Calculated properties

NaTc3O9 (space group No. 164) by DFT (PBEsol) → crystallographic density D_x 4.81 g/cm^3, Fermi-level density of states 0.28 per eV per atom
AgS (space group No. 160) by DFT (r2SCAN) → crystallographic density D_x 4.71 g/cm^3, energy relative to competing phases 83 meV atom⁻¹, crystal binding energy relative to isolated atoms 2.93 eV per atom
CaH (space group P4/nmm) by r2SCAN+rVV10 → crystallographic density D_x 1.64 g/cm^3, energy relative to competing phases 27 meV atom⁻¹, crystal binding energy relative to isolated atoms 2.78 eV per atom, Fermi-level density of states 0.46 per eV per atom
Sr2AlSbO6 (space group C2/m) by DFT (r2SCAN) → crystallographic density D_x 5.94 g/cm^3, energy relative to competing phases -28 meV atom⁻¹, crystal binding energy relative to isolated atoms 5.46 eV per atom
LiSnP (space group P63mc) by LAK → crystallographic density D_x 3.52 g/cm^3
Ni4FeO5 (space group No. 87) by r2SCAN+U → crystallographic density D_x 6.58 g/cm^3, energy relative to competing phases 33 meV atom⁻¹
NaMgBi (space group No. 189) by DFT (r2SCAN) → crystallographic density D_x 5.14 g/cm^3, crystal binding energy relative to isolated atoms 2.15 eV per atom, Fermi-level density of states 0.042 per eV per atom
sodium thioarsenite (Na3AsS3) (space group No. 198) by r2SCAN+rVV10 → crystallographic density D_x 2.63 g/cm^3, energy relative to competing phases -56 meV atom⁻¹, crystal binding energy relative to isolated atoms 3.26 eV per atom [observed: density 2.47 g/cm³]
bismuth sulfide (Bi2S3) (space group No. 166) by r2SCAN+rVV10 → crystallographic density D_x 6.52 g/cm^3, energy relative to competing phases 33 meV atom⁻¹, crystal binding energy relative to isolated atoms 3.29 eV per atom [observed: Bi2S3 (Pnma): cohesive energy 1393.7 kJ/mol (298 K, standard enthalpy of atomisation); Bi2S3 (orthorhombic, Pnma): density 6.78 g/cm³ (298 K)]
CsInAs (space group P4/nmm) by r2SCAN+rVV10 → crystallographic density D_x 5.21 g/cm^3, crystal binding energy relative to isolated atoms 2.63 eV per atom, Fermi-level density of states 0.323 per eV per atom
PbHf2N3 (space group No. 166) by r2SCAN+rVV10 → crystallographic density D_x 11.30 g/cm^3, energy relative to competing phases 77 meV atom⁻¹, crystal binding energy relative to isolated atoms 6.58 eV per atom, Fermi-level density of states 0.08 per eV per atom
Lu2AsO4(N3) (space group No. 2) by r2SCAN+rVV10 → crystallographic density D_x 6.41 g/cm^3, energy relative to competing phases 145 meV atom⁻¹, crystal binding energy relative to isolated atoms 5.87 eV per atom